COSc4 (space group Imma) / r²SCAN / elastic stiffness constant C44 86.7 GPa / elastic stiffness constant C55 83.5 GPa / elastic stiffness constant C66 37.2 GPa
ordered NbTe0.5Se1.5 (space group P3m1) / r2SCAN+rVV10 / elastic stiffness constant C11 137 GPa / elastic stiffness constant C12 45.6 GPa / elastic stiffness constant C13 12.1 GPa / elastic stiffness constant C33 40.2 GPa / elastic stiffness constant C44 11.6 GPa / elastic stiffness constant C14 -0.9 GPa
GaNiPt4 (space group Cmmm) / r²SCAN / elastic stiffness constant C11 318 GPa / elastic stiffness constant C12 195 GPa / elastic stiffness constant C13 208 GPa / elastic stiffness constant C22 300 GPa / elastic stiffness constant C23 202 GPa / elastic stiffness constant C33 311 GPa
ordered Hf0.5Zr1.5Si (space group Fmm2) / r²SCAN / elastic stiffness constant C11 261 GPa / elastic stiffness constant C12 77.2 GPa / elastic stiffness constant C13 75.8 GPa / elastic stiffness constant C22 246 GPa / elastic stiffness constant C23 76.6 GPa / elastic stiffness constant C33 256 GPa
Mn2N8NiSr8 (space group C2/m) / r²SCAN / elastic stiffness constant C46 3.8 GPa
B4H4K2O9 (space group Pbcn) / r²SCAN / elastic stiffness constant C11 54.2 GPa / elastic stiffness constant C12 18.0 GPa / elastic stiffness constant C13 26.6 GPa / elastic stiffness constant C22 41.1 GPa / elastic stiffness constant C23 19.2 GPa / elastic stiffness constant C33 75.4 GPa
CrP4Si4 (space group P1) / r²SCAN / elastic stiffness constant C45 11.2 GPa / elastic stiffness constant C46 -12.9 GPa / elastic stiffness constant C56 -3.8 GPa
CuGaSeTe (space group Cc) / r2SCAN+rVV10 / elastic stiffness constant C44 41.2 GPa / elastic stiffness constant C55 41.4 GPa / elastic stiffness constant C66 19.2 GPa / elastic stiffness constant C15 -0.5 GPa / elastic stiffness constant C25 0.7 GPa / elastic stiffness constant C35 -0.4 GPa
Rh2SiY2 (space group C2/c) / r²SCAN / elastic stiffness constant C11 168 GPa / elastic stiffness constant C12 94.0 GPa / elastic stiffness constant C13 88.0 GPa / elastic stiffness constant C22 152 GPa / elastic stiffness constant C23 99.2 GPa / elastic stiffness constant C33 146 GPa
CaLaRu2Si4 (space group Pm) / r²SCAN / elastic stiffness constant C44 65.2 GPa / elastic stiffness constant C55 54.0 GPa / elastic stiffness constant C66 72.9 GPa / elastic stiffness constant C15 -8.2 GPa / elastic stiffness constant C25 16.6 GPa / elastic stiffness constant C35 -15.6 GPa
AlCaGaZn2 (space group Imm2) / r²SCAN / elastic stiffness constant C11 116 GPa / elastic stiffness constant C12 24.4 GPa / elastic stiffness constant C13 55.1 GPa / elastic stiffness constant C22 114 GPa / elastic stiffness constant C23 55.2 GPa / elastic stiffness constant C33 108 GPa
AlLa3Mg2 (space group P-3m1) / r²SCAN / elastic stiffness constant C11 81.4 GPa / elastic stiffness constant C12 21.2 GPa / elastic stiffness constant C13 12.0 GPa / elastic stiffness constant C33 93.4 GPa / elastic stiffness constant C44 20.7 GPa / elastic stiffness constant C14 13.3 GPa
Mn3O8P2 (space group P2_1/c) / r2SCAN+U / elastic stiffness constant C46 0.7 GPa
BrCo2Na5S4 (space group I4mm) / r²SCAN / elastic stiffness constant C11 62.1 GPa / elastic stiffness constant C12 23.3 GPa / elastic stiffness constant C13 22.2 GPa / elastic stiffness constant C33 63.8 GPa / elastic stiffness constant C44 16.4 GPa / elastic stiffness constant C66 16.6 GPa
AlLa2Si3Zn4 (space group P-4m2) / r²SCAN / elastic stiffness constant C11 129 GPa / elastic stiffness constant C12 52.9 GPa / elastic stiffness constant C13 66.4 GPa / elastic stiffness constant C33 140 GPa / elastic stiffness constant C44 59.2 GPa / elastic stiffness constant C66 51.4 GPa
C4H12CoO9 (space group Cc) / r2SCAN+U+rVV10 / elastic stiffness constant C11 51.3 GPa / elastic stiffness constant C12 18.0 GPa / elastic stiffness constant C13 17.5 GPa / elastic stiffness constant C22 38.3 GPa / elastic stiffness constant C23 16.9 GPa / elastic stiffness constant C33 36.2 GPa
CaMgAg4In2 (space group R-3m) / r²SCAN / elastic stiffness constant C11 119 GPa / elastic stiffness constant C12 52.1 GPa / elastic stiffness constant C13 45.9 GPa / elastic stiffness constant C33 67.7 GPa / elastic stiffness constant C44 14.0 GPa / elastic stiffness constant C14 -16.3 GPa
C16H10N4 (space group C2) / r2SCAN+rVV10 / elastic stiffness constant C46 1.4 GPa
K3YF6 (space group P21/c) / r²SCAN / elastic stiffness constant C44 14.4 GPa / elastic stiffness constant C55 10.7 GPa / elastic stiffness constant C66 16.7 GPa / elastic stiffness constant C15 0.1 GPa / elastic stiffness constant C25 -2.3 GPa / elastic stiffness constant C35 5.6 GPa
Ag5Au6Ge (space group Immm) / r²SCAN / elastic stiffness constant C44 34.9 GPa / elastic stiffness constant C55 21.9 GPa / elastic stiffness constant C66 35.6 GPa
C2Sc2Ta (space group C2/c) / r²SCAN / elastic stiffness constant C44 92.7 GPa / elastic stiffness constant C55 143 GPa / elastic stiffness constant C66 97.8 GPa / elastic stiffness constant C15 -19.9 GPa / elastic stiffness constant C25 12.1 GPa / elastic stiffness constant C35 -21.8 GPa
AsI3 (space group R-3) / r2SCAN+rVV10 / elastic stiffness constant C15 -2.8 GPa
CaNi3Si2 (space group P6/mmm) / r²SCAN / elastic stiffness constant C11 205 GPa / elastic stiffness constant C12 77.8 GPa / elastic stiffness constant C13 109 GPa / elastic stiffness constant C33 312 GPa / elastic stiffness constant C44 94.6 GPa
Si6TaV2 (space group C222) / r²SCAN / elastic stiffness constant C11 376 GPa / elastic stiffness constant C12 63.0 GPa / elastic stiffness constant C13 91.1 GPa / elastic stiffness constant C22 405 GPa / elastic stiffness constant C23 77.7 GPa / elastic stiffness constant C33 468 GPa